At the ωB97X-D3(BJ) level, gaseous SbH2(NHMe)⁺ (doublet, cation of: dihydrido(methylamido)antimony) shows a r(Sb-H) (center to ligand) of 1.693 Å, a Sb–N separation of 2.087 Å, an angle H-Sb-H of 96 °, a smallest H–Sb–N valence angle of 90 ° and a largest H–Sb–N bond angle of 91 °. According to CCSD(T)//ωB97X-D3(BJ), the homogeneous gas reaction in which RuCl₂(CO)₃ and AlH₃ swap ligands to yield RuHCl(CO)₃ and AlH₂Cl (remark: not checked against measurements; its basis overbinds saddles with such heavy atoms, so the barrier is probably too low) has an enthalpy of the singlet transition state for step 2 of 2 relative to the separated reactants at 298 K of -243.6 kJ/mol. At the harmonic transition-state theory on rev-vdW-DF2 level, the reaction CH3F* → CH3* + F* on Al/Rh-terminated RhAl(110) (remark: this method missed its lab check on barriers) shows a 200 °C forward rate constant, log10(k/s⁻¹) of 5.9, a 300 °C forward rate constant, log10(k/s⁻¹) of 7.2, a 400 °C forward rate constant, log10(k/s⁻¹) of 8.2, a lg(k_rev/s⁻¹) at 300 °C, site-normalised, unit coverages of -2.9 and a base-10 logarithm of the reactive sticking coefficient at 300 °C of -5.4. At the rev-vdW-DF2 level, As-doped Rh(100) (one substitutional As in the topmost layer) shows a h_As above the clean-surface top atomic plane of 0.04 Å, a deviation of the arsenic atom from the regular lattice position of 0.04 Å, a distance between As and the closest Rh atom of 2.67 Å, a Bader charge of the arsenic atom of 0.09 e and a maximum host-atom displacement of 0.02 Å. According to a collision-limit estimate on PBE0-D3(BJ), the gas-phase reaction HfCp(OtBu)3 → HfCp(OtBu)2 + OtBu (remark: not checked against measurements) has a log10 of the upper-bound first-order rate constant (s⁻¹) in the high-pressure limit at 200 °C of -30.1, a log10 of the upper-bound first-order rate constant (s⁻¹) in the high-pressure limit at 300 °C of -21.3 and a log10 of the upper-bound first-order rate constant (s⁻¹) in the high-pressure limit at 400 °C of -15.1. At the vdW-DF2 level, AlMe2Cl adsorbed on bare CoSi2(111), ending in a Si-Co-Si trilayer (coverage 0.91 per nm², intact) (remark: not checked against measurements; counts from the monomer, though the vapour can be largely dimers; at best metastable, as a reacted form is lower in r2SCAN+rVV10) shows an adsorbate binding energy E_b (more negative = stronger binding) of -0.40 eV. At the HSE06 level, Te incorporated on the Sb sublattice in InSb-I (remark: this method missed its lab check) shows a most positive stable charge state of 1 e and a lower limit of the stable charge states of 0.00 e. According to rev-vdW-DF2, the reaction Co(Me-amd)2* + O* → Co(CH3NC(CH3)NCH2)(Me-amd)* + OH* on Co(0001) (Me-amd: N,N'-dimethylacetamidinate) (remark: this method puts whole depositions too far uphill) has a ΔE of reaction with adsorbates at infinite separation of 0.25 eV. According to r²SCAN+rVV10, 1H-MoS₂ monolayer, free-standing, with two side-by-side S vacancies in the upper S plane and one Cs atom (where it lands from above) has a Cs Bader charge of 0.88 e, a local magnetic moment on the Cs atom from Hirshfeld partitioning of 0.01 μB, a spin moment of the whole cell (N↑ − N↓) of 1 μB, a r_min(Cs–S) of 3.59 Å and a r_min(Cs–Mo) of 4.10 Å. At the LAK on r²SCAN geometries level, a Zn atom (neighbours O at 1.91 and 1.91 Å; nearest metal Zn at 2.61 Å; 2.23 Å from the defect) with the most spin in its sphere at an O vacancy holding one H (charge 0; as H on metal; the missing O was bonded to 4 Zn; nearest metals Zn at 1.7 Å, Zn at 2.1 Å, Zn at 2.2 Å, Zn at 2.7 Å and Ga at 3.2 Å) in amorphous gallium-zinc oxide (1:5 Ga:Zn) (remark: not checked against measurements; a learned potential made the glass; it may ionize in a larger cell; the isotropic part lacks core polarization; this form is never the stable one in HSE06) shows an isotropic part of the ⁶⁷Zn hyperfine interaction of 532 MHz, a ⁶⁷Zn hyperfine principal value (smallest in magnitude) of 523 MHz, a zinc-67 principal hyperfine parameter A of intermediate magnitude of 525 MHz and a ⁶⁷Zn HFC tensor principal value of greatest magnitude of 548 MHz. At the r²SCAN + Landauer transport level, Ru replacing Al at an asymmetric grain boundary of CsCl-type RuAl (Σ = 75, boundary planes (3 4̄ 0) and (2 1̄1 10), misorientation angle 52.2°) (lowest arrangement found, 3.0 antisite atoms per nm²) (remark: this method missed its lab check on pure metals' clean boundaries; includes any change in the boundary's own structure; without spin, though a magnetic state lies lower) shows a Δγ_GB (specific resistance change from the clean GB) of 0.243 fΩ m². According to r2SCAN, W diffusion by exchange with a vacancy in TiC in Fm3̄m (on Ti's site, paired with a vacancy of Ti) has a QTAIM charge of W in the ground-state configuration of 1.56 e, a local magnetic moment on W in the most stable configuration of 0.0 μB, a relaxation volume in the lowest-energy state of -0.8 Å^3 and a shortest W–C interatomic distance in the most stable configuration of 1.97 Å. According to r²SCAN+rVV10, a slab model of the orthorhombic Pca21 Hf₀.₅Zr₀.₅O₂ (011) surface (free-standing, 8 cation layers) (polar axis c, Hf and Zr in alternate planes, with 1 HF taken up on each face per 37 Å² cell) (remark: not checked against measurements; it may have no barrier to the lower form; only metastable) has an effective CN in cation plane 7, counted from the surface toward which the polarization points of 6.3 and an effective CN in cation plane 8, counted from the surface toward which the polarization points of 5.7. According to ωB97M-V//r²SCAN+rVV10, 3-hexyne adsorbed on β-Si3N4(0001) with 6.0 NH2 and 6.0 NH per nm² (coverage 0.67 per nm², intact) (remark: not checked against measurements) has an adsorbate binding energy E_b (more negative = stronger binding) of -0.56 eV. At the BEEF-vdW on rescaled rev-vdW-DF2 geometries level, a substitutional B impurity at a lattice site 2.5 Å beneath the (110) surface of Cu (remark: the same calculation in rev-vdW-DF2 missed its lab check on pure metals) shows a substitution energy of B for Cu (B referenced to gas-phase BH₃ minus 3/2 H₂, Cu to solid Cu) of 0.92 eV. According to ωB97X-D3(BJ), an intermediate in the gas-phase ligand-exchange reaction RuOF₄ + AlCl₃ → RuOClF₃ + AlCl₂F (singlet, with both the old and the new bonds) has a r_Ru–F (bond cleaved in the reaction) of 2.23 Å, a Mayer bond order of the Ru–F bond broken in the reaction of 0.30, a r_Al–Cl (bond cleaved in the reaction) of 2.33 Å, a Mayer bond order of the Al–Cl bond broken in the reaction of 0.54, a distance between the Ru and Cl atoms that become bonded in the reaction of 2.35 Å and a Ru-Cl MBO (bond formed on reaction) of 0.77. At the transition-state theory on HSE06-D3(BJ)//r²SCAN+rVV10 level, the reaction Hf(NMe2)4 → Hf(NMe2)3* + NMe2* (Hf(NMe2)4 = tetrakis(dimethylamido)hafnium) at a full inhibitor layer of acetic acid (bound by AcOH + OH* → C2H3O2* + H2O; 4.1 per nm²), less one molecule per cell, on amorphous MoO3 with 4.1 OH per nm² (a model of molybdenum's native oxide) (1.46 nm² cell, gas at 10 Pa) (remark: not checked against measurements; a structure isn't fully relaxed; from a constrained structure, not a true saddle; its electronic state is in doubt; one patch of a glass that a learned potential made; other bonds change too; the product can fall back, so it assumes a further step that takes 1 s; the reference layer relaxed to a lower form; with estimated vibrations) shows a base-10 logarithm of the per-site net rate in s⁻¹ at 150 °C, assuming no competing reactions of 1.8, a base-10 logarithm of the per-site net rate in s⁻¹ at 250 °C, assuming no competing reactions of 1.4 and a base-10 logarithm of the per-site net rate in s⁻¹ at 350 °C, assuming no competing reactions of -1.0. At the RPBE on r²SCAN geometries level, the coherent twin boundary on (112) in Nb in Im3̄m (after sliding sideways from the ideal structure, under 2% tensile biaxial strain in the plane) (remark: not checked against measurements) shows a planar fault energy of 227 mJ/m². According to transition-state theory on r²SCAN+rVV10, the reaction Ru(tmm)(CO)3 → Ru(tmm)(CO)2* + CO* (Ru(tmm)(CO)3 = tricarbonyl(trimethylenemethane)ruthenium) at a full inhibitor layer of aniline (bound by aniline → C6H6N* + ½ H2; 1.9 per nm²) on clean (0001) facet of Ru (1.57 nm² cell, gas at 10 Pa) (remark: not checked against measurements; the product can fall back, so it assumes a further step that takes 1 s; with estimated vibrations) has a base-10 logarithm of the per-site net rate in s⁻¹ at 150 °C, assuming no competing reactions of 2.7, a base-10 logarithm of the per-site net rate in s⁻¹ at 250 °C, assuming no competing reactions of 2.2 and a base-10 logarithm of the per-site net rate in s⁻¹ at 350 °C, assuming no competing reactions of 1.8. According to r2SCAN, an O atom (neighbours Zn at 1.89 Å (which has 3 O), Ga at 1.92 Å (4 O), Zn at 2.07 Å (4 O); 2.4 Å from the defect) at an O vacancy (charge +1; the missing O was bonded to 1 Ga and 2 Zn; nearest metals Zn at 1.7 Å, Ga at 1.9 Å, Zn at 2.1 Å, Ga at 3.1 Å and Ga at 3.4 Å) in amorphous gallium-zinc oxide (1:1 Ga:Zn) (remark: not checked against measurements; a learned potential made the glass; this form is never the stable one in HSE06) has a ¹⁷O isotropic hyperfine coupling constant of -40.4 MHz, a smallest-magnitude principal component of the oxygen-17 hyperfine interaction of -32.9 MHz, a principal ¹⁷O hyperfine coupling constant of intermediate magnitude of -33.0 MHz and a ¹⁷O hyperfine principal value (largest in magnitude) of -55.4 MHz. According to dielectric-dependent range-separated hybrid r²SCAN, single S vacancy in a freestanding 1T-HfS₂ monolayer (remark: a shallow level, mostly set by the cell's size; depends on the cell's size; such values missed their lab check) has a (2+/+) CTL above the VBM of 2.01 eV, a (2+/+) CTL below the CBM of 1.04 eV, a (+2/+1) transition level referenced to vacuum of -5.48 eV, a (+/0) CTL above the VBM of 2.37 eV, a (+/0) CTL below the CBM of 0.68 eV and a (+1/0) transition level referenced to vacuum of -5.12 eV. At the ωB97M-V/SMD//B3LYP-D4 with no outer waters level, the aqueous conversion of [Cu(C4H4O6)(H2O)3] (octahedral, doublet, ligand bound by 1 alcohol OH and 2 carboxyl O, protonated at alcohol O and coordinated alcohol O) to [Cu(C4H4O6)(H2O)4] (square pyramidal, doublet, ligand bound by 1 carboxyl O, protonated at alcohol O ×2) (balanced by liquid water; ligand, in any protonation state: L-tartrate) (remark: not checked against measurements) shows a standard Gibbs free energy change at 25 °C of 18.2 kJ/mol. According to HSE06 (relaxed in HSE06), the chlorine-on-oxygen substitutional defect in amorphous indium-gallium-zinc oxide (In:Ga:Zn molar ratio of 5:1:6) (at an O site originally bonded to Ga at 1.84 Å, In at 2.06 Å, In at 2.16 Å) (remark: a learned potential made the glass; not checked against measurements; one site in one model; the ion has left its site, so it's more like an interstitial near a neutral vacancy) has a (+/−) CTL below the CBM of -0.58 eV. According to HSE06, an amorphous Al₂O₃/amorphous InGaZn₄O₇ heterostructure (interface 1) (remark: one small model of the interface; this method missed its lab check) has a valence band offset, VBM of amorphous InGaZn₄O₇ minus VBM of amorphous Al₂O₃ of -0.15 eV and a ΔE_C = E_C(a-Al₂O₃) − E_C(a-InGaZn₄O₇) of 3.11 eV. According to PW6B95-D3(BJ)//ωB97X-D3(BJ), the gas-phase reaction Hf(N(CH3)2)3Cp + cyclo[OSiH2OSiH2] → Hf(OSiH2OSiH2N(CH3)2)(N(CH3)2)2Cp (second reactant: a molecular model of a siloxane ring of two Si; surface modeled: silica) (remark: not checked against measurements) has a heat of reaction ΔH at 298 K of -193.3 kJ/mol. At the r2SCAN level, regular O atom near the a-HfO₂/a-InGa₃Zn₂O₈ interface (2.6 Å into the amorphous InGa3Zn2O8 from interface 2, total charge +1, reaction: O-H → H on another O, sought towards the channel's middle) (remark: one path at one site in one model; only H's modes are counted, with one too many at the saddle; not checked against measurements) shows a ZPE correction to the forward barrier (H) of -0.101 eV, a zero-point correction to the forward migration or reaction barrier for ²H of -0.072 eV, a ZPE correction to the reverse activation energy (H) of -0.086 eV, a zero-point energy correction to the reverse barrier for deuterium of -0.061 eV, a zero-point energy correction to the reaction energy, with hydrogen of -0.016 eV and a difference in zero-point energy between products and reactants, with deuterium of -0.011 eV. At the r²SCAN ΔSCF on r²SCAN+rVV10 geometries level, a Hf atom (bonded to 4 F, and to 2 O of the surface) of intact adsorbed HfF4 on am-SiO₂ with a surface OH concentration of 4.1 per nm² (coverage 0.69 per nm²) (remark: not checked against measurements; one small patch, and a learned potential made the glass; the surface is metastable, as it has a lower form; less sure for a transition metal in a compound) shows an E_B(Hf 4f7/2) − E_B(Hf 4f7/2 of Hf bonded to 4 F in gas-phase HfF₄) of -1.94 eV, a ΔBE_initial(Hf 4f7/2) vs. Hf bonded to 4 F in HfF₄(g) of -0.87 eV and a screening contribution to the Hf 4f7/2 binding energy shift with respect to Hf bound to 4 F atoms in gaseous HfF₄ of -1.07 eV. According to ωB97X-D3(BJ), gaseous OCH3⁺ (singlet, rearranged, cation of: methoxy radical) has an O Hirshfeld charge of 0.03 e. According to LAK on r²SCAN geometries, a Zn atom (bonded to 4 O; 2.47 Å from the defect) at interstitial H (charge +1; as a hydroxyl; nearest metals Zn at 2.5 Å, Ga at 2.6 Å, Zn at 2.6 Å, In at 2.6 Å and In at 2.8 Å) in InGaZnO₄ in a low-density amorphous state at 4.75 g/cm³ (remark: such values missed their lab check; a learned potential made the glass) has a ⁶⁷Zn NQCC (C_Q) of 27.0 MHz. According to ωB97M-V//ωB97X-D3(BJ), gaseous GaF3(PMe3) (name: trifluoro(trimethylphosphine)gallium) has a Ga 4s AO contribution to the excess-electron MO (fragmented anion) of 44 %, a Ga 4p AO contribution to the excess-electron MO (fragmented anion) of 26 %, a F 2p AO contribution to the excess-electron MO (fragmented anion) of 23 %, an excess-electron orbital weight outside the occupied shells of the isolated atoms (dissociated anion) of 6 % and an RMS radius of the excess-electron orbital in the fragmented anion of 1.8 Å. At the scalar-relativistic ωB97M-V level, the potassium–platinum neutral-atom pair in isolation (lowest electronic state found, relative to the separate atoms) (remark: not checked against measurements) shows a pair interaction energy at an interatomic distance of 0.7 Å of 658.7 eV, a pair interaction energy at an interatomic distance of 0.8 Å of 389.4 eV and a pair interaction energy at an interatomic distance of 0.9 Å of 235.0 eV. At the HSE06 level, an interstitial N2 molecule in amorphous In-Ga oxide (In:Ga = 3:1) (at a site beside a void where it rests at charge 0 as an N2 molecule, with N bonded to no metal, and N bonded to no metal, Fermi level at the conduction band minimum, against N2 gas) (remark: a learned potential made the glass; not checked against measurements; without dispersion; one site in one model) shows an energy of formation for charge state 0 of 1.92 eV.